Simulation summary

WSSe in P3m1; rev-vdW-DF2 (remark: doubtful: it includes the strain energy of another functional's geometry); energy relative to the P-6m2 order with 30% unlike pairs -4.371 meV/atom
MoSSe in P-3m1, P-3m1 order with 25% unlike pairs; DFT (PBEsol) (remark: doubtful: it includes the strain energy of another functional's geometry); energy relative to the P-6m2 order with 30% unlike pairs -4.068 meV/atom
NbSSe in P-6m2, P-6m2 ordering, 5% unlike pairs; PET-OMat-S (machine-learned potential) (remark: doubtful: it includes the strain energy of another functional's geometry); energy relative to the P-6m2 order with 30% unlike pairs -1.875 meV/atom